| compound | method | result |
|---|---|---|
| Ti(cyclo[CCHCHCHCH])(CH3)2Cp adsorbed on Al-terminated Al3Ti(110) | rev-vdW-DF2 | shortest C-Al distance (adsorbate C, surface Al) 2.05 Å; maximum Ti-C bond length within the adsorbate 2.44 Å; length of the longest C-C bond within the adsorbed species 1.46 Å |
| CCCHCC* on Al-terminated θ-CuAl₂(001) | rev-vdW-DF2 | shortest C-Al distance (adsorbate C, surface Al) 2.02 Å; length of the longest C-C bond within the adsorbed species 1.38 Å; intramolecular C–H bond length of the adsorbed species 1.09 Å |